DFT results

- CaLaAlSi [Amm2]: DFT-PBEsol volume 25.9 Å³/atom
- SrPbFeNbO<sub>6</sub> [F-43m]: DFT-PBEsol (remark: not the ground state) lowest optical phonon at the zone centre (negative if imaginary) -125.0 cm⁻¹